formula & system & functional & remark & energy from the valence band maximum to the vacuum level (average of both surfaces) [eV] & mean electron affinity of the two faces [eV] & calculated band-gap energy (counting any surface states) [eV] \\
\hline
polar o-phase (Pca21) Hf$_{0.5}$Zr$_{0.5}$O$_{2}$ (110) film with 8 layers of metal ions and vacuum on both sides & polar axis c, Hf and Zr in alternate planes, with 2 × (O replaced by 2 F) on each face per 37 Å² cell & one-shot HSE06 on r2SCAN+rVV10 orbitals and geometries & not checked against measurements; the k-mesh can miss a band edge & 10.44 & 4.48 & 5.96 \\
polar o-phase (Pca21) ZrO$_{2}$ (110) film with 8 layers of metal ions and vacuum on both sides & polar axis c, with 3 H2O taken up on each face per 37 Å² cell & r2SCAN+rVV10 & not checked against measurements; sensitive to the arrangement of H; the k-mesh can miss a band edge & 5.91 & 1.38 & 4.53 \\